Calculated properties

With PBEsol, we obtain for F2IRb in P63/mmc a formation energy of -1.95 eV/atom.
Calculations on Al2Ni in Immm with LDA (remark: doubtful: it includes the strain energy of another functional's geometry) yield a formation energy of -0.43 eV/atom.
Calculations on ordered AgBr0.75I0.25 in Pm-3m with r²SCAN+SOC yield a formation energy of -0.50 eV/atom.
Calculations on BiI3Zn3 in Pm with HSE06 yield a formation energy of -0.50 eV/atom.
Calculations on BiRhZr in F-43m with BLYP yield a formation energy of -0.68 eV/atom.
With HSE06, we obtain for Cl4CsK2Tl in P2/m a formation energy of -1.82 eV/atom.
Calculations on Yb4Ag3PtSb4 in P-43m with optB86b-vdW (remark: doubtful: it includes the strain energy of another functional's geometry) yield a formation energy of -0.79 eV/atom.
With r2SCAN, we obtain for LuRbTe2 in R-3m a formation energy of -1.58 eV/atom.
With r2SCAN, we obtain for F6NiPd in R-3 a formation energy of -1.79 eV/atom.
With r²SCAN+rVV10, we obtain for Pb3SrTa2O9 in P63/m a formation energy of -2.43 eV/atom.
Calculations on ordered Mg0.25Cd0.5Hg0.25S in I-42m with PET-OMat-S (machine-learned potential) yield a formation energy of -0.71 eV/atom.
With PET-OMat-S (machine-learned potential), we obtain for AsLi2Rb in R3m a formation energy of -0.57 eV/atom.
With PET-OMAD-S (machine-learned potential), we obtain for ordered SnS0.25Te0.75 in R-3m a formation energy of -0.33 eV/atom.
Calculations on ordered Mg0.25Hg0.375Zn0.375Te in P3m1 with r²SCAN+D3(BJ) (remark: doubtful: it includes the strain energy of another functional's geometry) yield a formation energy of -0.49 eV/atom.
With MACE-MPA-0 (machine-learned potential), we obtain for Se4Te3Y4 in C2/m a formation energy of -1.58 eV/atom.
Calculations on NbNi2 in I4/mmm with HSE06 (remark: doubtful: it includes the strain energy of another functional's geometry) yield a formation energy of -0.23 eV/atom.
Calculations on Ga3In2N4Sb in R3m with r2SCAN yield a formation energy of -0.10 eV/atom.
Calculations on NbMoSi4C6 in Pmm2 with r2SCAN yield a formation energy of -0.05 eV/atom.
With SevenNet-0 (machine-learned potential), we obtain for AgGe2P4Si in Fmm2 (remark: doubtful: it relaxed to a cell whose proportions differ from the given one's by over 8%) a formation energy of -0.07 eV/atom.
Calculations on ScTiNO2 in I212121 with HSE06 yield a formation energy of -2.77 eV/atom.
Calculations on ordered Ba0.25Sr0.25Ca0.5I2 in Immm with revTPSS (remark: doubtful: it includes the strain energy of another functional's geometry) yield a formation energy of -1.83 eV/atom.
With RPA@r²SCAN, we obtain for TaRe in Pm-3m a formation energy of -0.48 eV/atom.
Calculations on BaSrCa3Te5 in Cm with BEEF-vdW yield a formation energy of -1.72 eV/atom.
With r2SCAN, we obtain for Ba3Mg3Pd3Zn2Cd in Cm a formation energy of -0.44 eV/atom.